Simulation summary

r²SCAN shifted to the HSE06 gap + SOC run on monoclinic NaUO3Cl (P2_1/m) finished: n at 589 nm along the indicatrix axis 4° from the crystallographic c axis = 1.89, refractive index (589 nm, nearly ⊥ bc plane) = 1.91, RI at 589 nm (along b) = 2.03
r²SCAN+rVV10 shifted to the HSE06 gap run on orthorhombic In2SiF6 (Fmmm) finished: index of refraction along a at a wavelength of 589 nm = 2.11, RI at 589 nm (along b) = 1.84, index of refraction along c at a wavelength of 589 nm = 1.84
r²SCAN+rVV10 shifted to the HSE06 gap run on K3LiPa2Se6 (C2/m) finished: refractive index along c* at a wavelength of 589 nm = 2.18, RI at 589 nm (along b) = 2.32, index of refraction along a at a wavelength of 589 nm = 2.32
r²SCAN+rVV10 shifted to the HSE06 gap run on monoclinic CuMg2Cl6 (C2/m) finished: n at 589 nm along the indicatrix axis 3° from the crystallographic c axis = 1.85, refractive index (589 nm, nearly ⊥ bc plane) = 1.95, RI at 589 nm (along b) = 1.95
r²SCAN+rVV10 shifted to the HSE06 gap run on monoclinic CsAlSe2 (C2/c) finished: RI at 589 nm (along b) = 2.07, refractive index n at 589 nm for polarisation normal to (100) = 2.07, index of refraction along c at a wavelength of 589 nm = 2.15
r²SCAN+rVV10 shifted to the HSE06 gap run on monoclinic C14H12Br2HgN2O4 (C2/c) finished: index of refraction at 589 nm along a principal axis tilted 24° from a = 1.73, RI at 589 nm (along b) = 1.76, n at 589 nm along the indicatrix axis 39° from the crystallographic c axis = 2.02
r²SCAN+rVV10 shifted to the HSE06 gap run on NaTlTiCl6 (P312) finished: ordinary index no at 589 nm (E ⊥ c) = 2.10, index of refraction along c at a wavelength of 589 nm = 2.15
r²SCAN+rVV10 shifted to the HSE06 gap run on C10H19Br2N3 (P21) finished: n at 589 nm along the indicatrix axis 23° from the crystallographic c axis = 1.68, RI at 589 nm (along b) = 1.71, index of refraction at 589 nm along a principal axis tilted 33° from a = 1.76